Q: What does scalar-relativistic r²SCAN give for a free pair of neutral lutetium and lead atoms (lowest-energy state found, with respect to the isolated atoms) (remark: not checked against measurements)?
A: The E_int at R = 1 Å is 329.4 eV and the E_int at R = 1.1 Å is 211.3 eV.

Q: What does scalar-relativistic PBE0 give for an isolated pair of neutral Ta and Pb atoms (lowest electronic state found, relative to the separate atoms) (remark: not checked against measurements)?
A: The E_int at R = 0.45 Å is 7876.2 eV, the E_int at R = 0.5 Å is 5490.0 eV, the E_int at R = 0.6 Å is 2821.5 eV, the E_int at R = 0.7 Å is 1567.5 eV, the E_int at R = 0.8 Å is 911.0 eV and the E_int at R = 0.9 Å is 549.3 eV.